| Compound | Space group | Case | Theory | Remark | Theoretical band gap Eg [eV] |
|---|---|---|---|---|---|
| V₄O₉ | Pnma | ε_[010] = +0.5%, uniaxial | HISS | doubtful | 1.91 |
| Y₂CoCuO₆ | R-3 | - | HSE06 | doubtful | 1.88 |